Simulation summary

Compound; Symmetry; System; Theory; Remark; Result
HgWF6; R-3m, rhombohedral; -; r2SCAN meta-GGA; doubtful; effective mass of electrons 5.25 m0
Co2Cu5Ni5; C2/m, monoclinic; on the lattice of Co2Pt5Ni5; r2SCAN meta-GGA; -; "mean nearest-neighbour distance 2.580 Å; average distance from the Cu site to its 12 nearest neighbors 2.627 Å"